DFT results

| Crystal | Space group | Case | Functional | Remark | Result |
|---|---|---|---|---|---|
| RP Ca₃Hf₂O₇ | - | (001) film at -2% biaxial strain, space group Cmc21 | LDA | not checked against measurements | ΔE_strain relative to the unstrained structure 157.9 meV per formula unit; in-plane stress (σ_xx + σ_yy)/2 (tensile positive) -6.4 GPa |
| TiN | Fm-3m | dissolved Mo, rich limits set by the pure elements or spontaneous vacancies, ignoring other compounds | PBEsol on r²SCAN geometries | not checked against measurements | equilibrium interstitial diffusion activation energy Q in the Ti-rich limit, measured from its lowest-energy site 9.91 eV; equilibrium interstitial diffusion activation energy Q in the N-rich limit, measured from its lowest-energy site 12.45 eV |
| amorphous indium-zinc oxide (2:1 In:Zn) | - | In atom (bonded to 5 O; 3.77 Å from the defect) at interstitial H (charge -1; as H on metal; nearest metals In at 1.8 Å, In at 1.9 Å, Zn at 2.9 Å, In at 3.0 Å and Zn at 3.4 Å) | LAK on r²SCAN geometries | such values missed their lab check, which had only other elements; a learned potential made the glass; usually not the lowest form at this charge | ¹¹⁵In NQCC (C_Q) 246 MHz |
| amorphous Si3N4 with 4.3 NH2 and 4.3 NH per nm², carrying the product of Mo(CO)6 → Mo(CO)5* + CO | - | reaction Mo(CO)5* + H2 → Mo(CO)5(H2) (which leaves the surface), 1.16 nm² periodic slab model | r²SCAN+rVV10 | one patch of a glass that a learned potential made; the slab has a lower form | QTAIM charge of the reacting N atom at the transition state -1.54 e; QTAIM charge of the reacting Mo atom at the transition state 1.43 e |